DFT results

- AlBN2 (space group Pmc21), at 6 GPa: PBEsol (remark: without LO-TO splitting) highest phonon wavenumber at q = 0 (without LO–TO splitting) 1029 cm-1
- Zn5Se3Te2 (space group R3m): r2SCAN mass per unit volume 5.433 g/cc, ⟨dNN⟩ 2.489 Å, lattice constant a 4.139 Å, unit-cell parameter c 50.63 Å, average distance from the Zn site to its 4 nearest neighbors 2.535 Å